[rev-vdW-DF2] reaction MoH2(EtCp)2* → MoH(EtCp)2* + H* on Mo(110) precovered with 9.1 O per nm², A = 1.75 nm² (remark: this method missed its lab check on clean surfaces' barriers): apparent activation barrier, referenced to the gas-phase reactant = -3.30 eV, difference in gas-referenced transition-state energy between the covered and clean surfaces (covered − clean) = 1.32 eV